DFT (PBEsol) gives U2Zr (space group P6/mmm) a density of states within about 0.2 eV of the Fermi level of 2.042 states/eV per atom, a mean Fermi velocity of 1.954 10⁵ m/s, a shear modulus (Hill average) of 83.31 GPa, a Young's modulus (Hill average) of 203.8 GPa, an elastic constant C11 of 229.8 GPa and an elastic constant C12 of 97.87 GPa. r2SCAN meta-GGA predicts that Ca2HfNb3Ir4 (space group C222) has a longest distance from Hf to its first shell of neighbours of 2.647 Å. r2SCAN meta-GGA gives ordered Y2Se0.5Te2.5 (space group C2/m) ((010) in-plane biaxial strain of -1.2%) a longest distance from Se to its first shell of neighbours of 3.059 Å and a strain normal to the (010) plane of 0.626 %. DFT (PBEsol) gives Ca2CdSn (space group Fm-3m) a volume of 26.8 Å³/atom. HSE06 hybrid DFT predicts that InB2N3 (space group P6_3/m) has a calculated smallest direct gap of 3.156 eV. SOGGA11 gives Ba2Pt2Au2BiAsSb2 (space group Pm) a calculated band gap of 0.00 eV. AM05 gives Sb2B3N5 (space group I-4m2) (remark: doubtful: it includes the strain energy of another functional's geometry) an energy of formation of -0.15 eV/atom. HSE03 gives Ba3Mg3In2Ga (space group P-62m) (+3% biaxial (11-20) strain at constant perpendicular cell length) a calculated band gap of 0.00 eV. r2SCAN meta-GGA predicts that Mg2LuTaO6 (space group R3) has a volume of 11.4 Å³/atom. DFT (PBEsol) predicts that Cs2AgAuS2 (space group P-6m2) has a density of 6.242 g/cm³, a mean distance to the nearest neighbour of 2.861 Å, a lattice constant a of 4.308 Å, a lattice constant c of 10.51 Å and a mean distance from the S site to its 3 nearest neighbours of 2.487 Å. r2SCAN meta-GGA predicts that Ti2Si3C5 (space group I-4m2) has a calculated smallest direct gap of 0.586 eV. r2SCAN meta-GGA gives Pb2MnWO6 (space group P2_1/c) (remark: not the ground state) a shear modulus (Hill average) of 34.91 GPa, a Young's modulus (Hill average) of 96.85 GPa, a highest zone-centre vibration of the computed cell of 782.4 cm⁻¹, a largest spin moment on one atom of 4.354 μB, a Poisson's ratio (Hill average) of 0.387 and a longitudinal speed of sound in a polycrystal of 4.475 km/s. HSE06 hybrid DFT gives Yb4Sb2O (space group I4/mmm) (remark: 4f levels left out) a calculated smallest direct gap of 1.363 eV. r2SCAN meta-GGA gives SrNiCuSi (space group R3m) a volume of 18.9 Å³/atom. AM05 gives UMn2Ge2 (space group I4/mmm) ((001) in-plane biaxial strain of +3.6%) a density of states within about 0.2 eV of the Fermi level of 2.180 states/eV per atom, a spin polarisation near the Fermi level of 45.96 % and a largest spin moment on one atom of 1.743 μB. r2SCAN meta-GGA predicts that TaCoNiPt (space group F-43m) has a density of 15.56 g/cm³, a mean distance to the nearest neighbour of 2.577 Å, a lattice constant a of 5.951 Å and a mean distance from the Pt site to its 8 nearest neighbours of 2.577 Å.